Computed values

Formula  Space group  Case  Theory  Remark  Result
ordered Ga0.5Al0.5Sb  P-4m2  Cr substituting for Al, alloy with an ordered atomic arrangement  r²SCAN+rVV10  -  number of singly occupied orbitals in the 0 charge state 3; number of singly occupied orbitals in the -1 charge state 4; number of singly occupied orbitals in the -2 charge state 5; on-site magnetic moment of Cr in the 0 charge state, integrated over the PAW sphere 3.21 μB; on-site magnetic moment of Cr in the -1 charge state, integrated over the PAW sphere 3.39 μB; on-site magnetic moment of Cr in the -2 charge state, integrated over the PAW sphere 3.54 μB
YAl3N4  Cm  Rh on Y's site, an ordered alloy  r2SCAN  the spin is unsure  number of singly occupied orbitals in the +3 charge state 1; number of singly occupied orbitals in the +2 charge state 0.0; number of singly occupied orbitals in the +1 charge state 1; number of singly occupied orbitals in the -1 charge state 3; number of singly occupied orbitals in the -3 charge state 1; on-site magnetic moment of Rh in the +3 charge state, integrated over the PAW sphere 0.31 μB
InAl3As4  P-43m  Ge on Al's site, an ordered alloy  r2SCAN  -  number of singly occupied orbitals in the +1 charge state 0.0; number of singly occupied orbitals in the 0 charge state 1; number of singly occupied orbitals in the -1 charge state 0.0
ordered Mg0.25Zn0.75Se  P-43m  Na substituting for Zn, alloy with an ordered atomic arrangement  r2SCAN  -  number of singly occupied orbitals in the 0 charge state 1; number of singly occupied orbitals in the -1 charge state 0.0
ordered Mg0.5Zn0.5O  Pmc21  Mn substituting for Zn, alloy with an ordered atomic arrangement  r2SCAN  -  number of singly occupied orbitals in the +2 charge state 3; number of singly occupied orbitals in the +1 charge state 4; number of singly occupied orbitals in the 0 charge state 5; on-site magnetic moment of Mn in the +2 charge state, integrated over the PAW sphere 2.74 μB; on-site magnetic moment of Mn in the +1 charge state, integrated over the PAW sphere 3.60 μB; on-site magnetic moment of Mn in the 0 charge state, integrated over the PAW sphere 4.43 μB
inverse spinel zinc orthostannate  P4122  As substituting for O, Wyckoff site 8d, coordinated by 3 Zn and 1 Sn at an average distance of 2.04 Å  r2SCAN  a lower state may be missing; the spin is unsure  number of singly occupied orbitals in the +5 charge state 0.0; number of singly occupied orbitals in the 0 charge state 1; number of singly occupied orbitals in the -1 charge state 0.0; on-site magnetic moment of As in the 0 charge state, integrated over the PAW sphere 0.34 μB
1T-hafnium disulfide  P-3m1  interstitial Ru  r²SCAN+rVV10  the spin is unsure; a lower state may be missing  number of singly occupied orbitals in the +2 charge state 0.0; number of singly occupied orbitals in the +1 charge state 1; number of singly occupied orbitals in the 0 charge state 2; number of singly occupied orbitals in the -1 charge state 1; number of singly occupied orbitals in the -2 charge state 0.0; on-site magnetic moment of Ru in the +1 charge state, integrated over the PAW sphere 0.35 μB
rhombohedral bismuth telluride  R-3m  Mo substituting for Bi  r²SCAN+rVV10  the spin is unsure  number of singly occupied orbitals in the 0 charge state 3; on-site magnetic moment of Mo in the 0 charge state, integrated over the PAW sphere 2.52 μB
In3AlAs4  P-43m  Mn on In's site, an ordered alloy  r²SCAN+rVV10  -  number of singly occupied orbitals in the 0 charge state 4; number of singly occupied orbitals in the -1 charge state 5; on-site magnetic moment of Mn in the 0 charge state, integrated over the PAW sphere 3.97 μB; on-site magnetic moment of Mn in the -1 charge state, integrated over the PAW sphere 4.25 μB